Q: What does PET-OMat-S (machine-learned potential) give for monoclinic ZrO₂ (+1% (001) biaxial strain)?
A: The ΔE vs. the undeformed cell is 2.610 meV per atom and the average in-plane stress (σxx + σyy)/2 (tensile > 0) is 3.446 GPa.

Q: What does SevenNet-0 (machine-learned potential) give for ordered Ga₀.₅Al₀.₅P (space group R3m, rhombohedral) (remark: without LO-TO splitting)?
A: The highest optical phonon frequency at Γ is 374 1/cm.

Q: What does r2SCAN give for ZrSn₃S₈ (space group R-3m, rhombohedral) (+0.75% (0001) biaxial strain)?
A: The V/N is 24.1 Å^3/atom.

Task: estimate the PBE result for CsHg₄As₃ (space group P4/mmm, tetragonal).
Answer: formation energy per atom 0.01 eV per atom